Calculated properties

wurtzite ZnO (space group P63mc), at 20 GPa by DFT (PBE) → lowest optical phonon at the zone centre (negative if imaginary) 67.42 cm⁻¹
ordered Mg0.25Cd0.5Zn0.25S (space group P3m1) by PET-OMat-S (machine-learned potential) → lowest optical phonon at the zone centre (negative if imaginary) 37.65 cm⁻¹
SrFeOTe (space group Cmcm) by CHGNet 0.3.0 (machine-learned potential) (remark: doubtful: it relaxed to a cell whose proportions differ from the given one's by over 8%) → lowest optical phonon at the zone centre (negative if imaginary) 23.92 cm⁻¹
BaReH9 (space group P6_3/mmc), cell parameters taken from SrReH9 by DFT (PBE) → lowest optical phonon at the zone centre (negative if imaginary) 74.16 cm⁻¹, mean electronic relative permittivity 4.126
YAl2 (space group Fd-3m), cell parameters taken from LuAl2 by DFT (PBEsol) → lowest optical phonon at the zone centre (negative if imaginary) 171.1 cm⁻¹
ZrPI (space group P3m1) by DFT-LDA → lowest optical phonon at the zone centre (negative if imaginary) 98.86 cm⁻¹
ordered Si0.5Ge0.5 (space group Pmm2), ε_biax = +1.6% in the (001) plane by Tersoff (force field) → lowest optical phonon at the zone centre (negative if imaginary) 125.2 cm⁻¹
Mo2MnSi (space group Fm-3m) by MACE-MPA-0 (machine-learned potential) (remark: not the ground state) → lowest optical phonon at the zone centre (negative if imaginary) -60.84 cm⁻¹
ThNi2 (space group P6/mmm) by PET-OMat-S (machine-learned potential) → lowest optical phonon at the zone centre (negative if imaginary) 87.51 cm⁻¹
Ti2TaCu6Pt3 (space group Pmm2) by EAM (force field) (remark: doubtful: it relaxed to a cell whose proportions differ from the given one's by over 8%) → lowest optical phonon at the zone centre (negative if imaginary) 61.99 cm⁻¹
ordered Ga0.5Al0.5N (space group P3m1), ε_biax = -2.4% in the (0001) plane by revPBE → lowest optical phonon at the zone centre (negative if imaginary) 173.4 cm⁻¹
B2PN, freestanding sheet by GFN1-xTB (tight binding) → lowest optical phonon at the zone centre (negative if imaginary) -162.2 cm⁻¹
Zr2Nb3N5 (space group I4/mmm) by PET-OMat-S (machine-learned potential) → lowest optical phonon at the zone centre (negative if imaginary) -187.6 cm⁻¹
beta-ErH2 (space group Fm-3m) by SevenNet-l3i5 (machine-learned potential) → lowest optical phonon at the zone centre (negative if imaginary) 813.8 cm⁻¹
In2S3 (space group R-3) by CHGNet 0.3.0 (machine-learned potential) → lowest optical phonon at the zone centre (negative if imaginary) -26.52 cm⁻¹
FeNiHgPb (space group P4mm) by PET-OMat-S (machine-learned potential) → lowest optical phonon at the zone centre (negative if imaginary) 53.08 cm⁻¹